Simulation summary

According to HSE06, ZnN6 in C2 (remark: doubtful: two programs disagree under PBEsol) has a lattice constant c of 7.278 Å. According to r2SCAN, Co4P4SeS3 in R3 (+2.4% biaxial strain in the (10-10) plane) has a lattice constant c of 9.638 Å, a density of 5.279 g/cm³, a mean distance to the nearest neighbour of 2.211 Å, a shortest distance from Co to its first shell of neighbours of 2.215 Å, a longest distance from Co to its first shell of neighbours of 2.364 Å and a strain normal to the (10-10) plane of -1.016 %.